oxygen vacancy (V_O) in the vicinity of the β-Ga2O3(-201)/amorphous Al2O3 interface, 0.7 Å into the amorphous Al2O3 from interface 2, at a site bonded to 2 Al + 2 Ga by HISS (remark: one site in one model; a lower structure may be missing; the same calculation in HSE06 missed its lab check) -> (+2/0) trap energy level above the β-Ga2O3 valence band (ET − EV) 4.57 eV